Computed values

PBEsol predicts that Sr₄As₂HBr [R3̄m, #166] has a Debye temperature from elastic wave velocities of 212.4 K.
PBEsol gives KMg4Sb3 [R-3m] a Debye temperature from elastic wave velocities of 248.3 K.
PBEsol predicts that Hg3Zn3S4Te2 [Cm] has a Debye temperature from elastic wave velocities of 199.7 K.
PBEsol gives PdAuAgCu [P4mm] a Debye temperature from elastic wave velocities of 245.7 K.
r2SCAN gives CaMgSn [Pnma, #62] a Debye temperature from elastic wave velocities of 328.5 K.
rVV10 gives Cu₂N₂C₂SO [Pm, #6] a Debye temperature from elastic wave velocities of 177.3 K.
SevenNet-l3i5 (machine-learned potential) gives K₂CdFCl₃ [Immm, #71] a Debye temperature from elastic wave velocities of 216.6 K.
PBEsol predicts that La2InGa [P4/mmm] has a Debye temperature from elastic wave velocities of 203.6 K.
PBEsol predicts that BaB2SiTe6 [P1] has a Debye temperature from elastic wave velocities of 188.1 K.
PBEsol gives Ca2CdSi [Fm-3m] a Debye temperature from elastic wave velocities of 316.2 K.
PBEsol predicts that Li2MgZnAs2 [P-4m2] has a Debye temperature from elastic wave velocities of 401.4 K.
PBEsol predicts that Ti₂InZn [P4/mmm, #123] has a Debye temperature from elastic wave velocities of 368.2 K.